Computed values

Formula & Case & Method & Remark & Highest occupied level of the slab's upper half (relative to vacuum) [eV] & Lowest unoccupied level of the slab's upper half (relative to vacuum) [eV] \\
\hline
initially bare SrO-terminated tetragonal SrTiO3(001) surface with 2 F in place of each of 7.4 O per nm² & 1.21 nm^2 surface supercell & HSE06//r²SCAN+rVV10 & a rebuilt layer, which a real surface needn't reach & -7.21 & -3.46 \\
fluorinated TiO2(anatase)(101), 5.2 terminal / 5.2 bridging F per nm², with 1.7 O per nm² replaced by 2 F each & 1.16 nm^2 surface supercell & r²SCAN+rVV10 & a rebuilt layer, which a real surface needn't reach & -9.67 & -6.88 \\
H-terminated Ge(111) surface, one H atop each top Ge atom, after Br substitution of 2.4 H nm⁻² & 1.25 nm^2 surface supercell & HSE06//r²SCAN+rVV10 & r2SCAN+rVV10 missed its lab check on level shifts & -5.48 & -4.32 \\
HBr-treated Al2O3(1-102) (alpha phase, bare before treatment, 1.6 molecules adsorbed per nm²) & 1.22 nm^2 surface supercell & r²SCAN+rVV10 & - & -7.32 & -2.42 \\
GaN(10-10), with one NH2 on each top Ga and one H on each top N, after replacing 1.0 NH2 per nm² by F & 0.99 nm² cell & HSE06//r²SCAN+rVV10 & - & -6.26 & -2.45 \\
β-Si3N4(0001) terminated with 6.0 OH and 6.0 NH per nm², at an adsorbed HF coverage of 4.0 per nm² & 1.50 nm^2 surface supercell & r²SCAN+rVV10 & a rebuilt layer, which a real surface needn't reach; the starting surface has a lower form & -5.99 & -1.07 \\
initially bare α-quartz SiO2(0001), closed by siloxane bridges, after replacing 4.9 O per nm² by S & 1.44 nm^2 surface supercell & HSE06//r²SCAN+rVV10 & - & -7.26 & -2.17 \\
H-terminated 4H-SiC(000-1) (one H per top C) with 6.1 H per nm² replaced by F & 0.98 nm^2 surface supercell & HSE06//r²SCAN+rVV10 & a rebuilt layer, which a real surface needn't reach; on the hexagonally stacked one of this polytype's two terraces; r2SCAN+rVV10 missed its lab check on level shifts & -6.30 & -3.41 \\